- trigonal HfSnS2Te2 in P3m1: mBEEF density of states within about 0.2 eV of the Fermi level 0.177 states/eV per atom
- rhombohedral Ba3ZnO4 in R-3c: DFT (PBEsol) calculated band gap 2.05 eV
- hexagonal TaTi2N3 in P6_3mc: MACE-MPA-0 (machine-learned potential) shear modulus (Hill average) 55.24 GPa, Young's modulus (Hill average) 153.2 GPa, elastic constant C11 309.0 GPa, elastic constant C12 192.8 GPa, elastic constant C13 196.4 GPa, elastic constant C33 252.8 GPa
- rhombohedral Cd4MgS5 in R3m: DFT (PBEsol) (remark: doubtful) mean electronic relative permittivity 5.838, mean lattice thermal conductivity at 300 K 9.723 W/(m K), lattice thermal conductivity across the c axis at 300 K 10.97 W/(m K), lattice thermal conductivity along the c axis at 300 K 7.223 W/(m K), mean lattice thermal conductivity at 300 K with a single isotope of each element 10.06 W/(m K), long-wavelength refractive index (mean over directions) 2.416